| Compound | Symmetry | Case | Method | Remark | E_f [eV per atom] |
|---|---|---|---|---|---|
| Ti2AlC | R-3m | - | PET-OMAD-S (machine-learned potential) | - | -0.7 |
| YAgS2 | P2/m | - | vdW-DF-cx | doubtful: it includes the strain energy of another functional's geometry | -1.4 |
| K2Bi2O2SSe | P4mm | - | HSE06+D3(BJ) | doubtful: it includes the strain energy of another functional's geometry | -0.9 |
| NaAgLiSb | P63mc | - | GGA-PBEsol | - | -0.3 |
| AgHg2InSe3S | Cm | - | PBEsol+D3(BJ) | doubtful: it includes the strain energy of another functional's geometry | -0.2 |
| CaPd2GeSi | I4mm | - | DFT-LDA | - | -0.8 |
| SrCa3Ru4P4 | I4mm | - | PET-OMat-S (machine-learned potential) | - | -0.8 |
| LaYGa2In2 | P-3m1 | - | mBEEF | doubtful: it includes the strain energy of another functional's geometry | -0.6 |
| Cu2Al2TeSeS2 | P1 | - | GGA-PBEsol | - | -0.6 |
| Bi3SbS4F4 | Pm | - | HSE06+D3(BJ) | - | -1.3 |
| C7Si | R3m | - | AM05 | doubtful: it includes the strain energy of another functional's geometry | 0.3 |
| Ca3Mg3Ga2 | P-62m | - | r2SCAN+D3(BJ) | doubtful: it includes the strain energy of another functional's geometry | -0.2 |
| Sc2GeS4 | R-3m | - | DFT-LDA | - | -0.9 |
| Mg3BN3 (magnesium boron nitride) | P4/mmm | initially P4/mmm | WC | - | -1.0 |
| ScZr3 | P4/mmm | - | AM05 | - | 0.0 |
| MgAl2TiO6 | R3 | - | r2SCAN meta-GGA | - | -3.2 |
| LiZrIrSn | F-43m | - | RPA@r2SCAN | - | -0.8 |
| Ca3Se2Te | P-3m1 | - | DFT-LDA | - | -2.0 |
| Sc3CuAl2 | P4/mmm | - | DFT-LDA | - | -0.4 |
| ordered Al0.25Ga0.75P | P3m1 | - | HSE06 hybrid DFT | - | -0.6 |
| Ti3C | Cmmm | - | GGA-PBEsol | - | -0.4 |
| ZrIrCu | Cmcm | - | r2SCAN+D3(BJ)-ATM+SOC | - | -0.6 |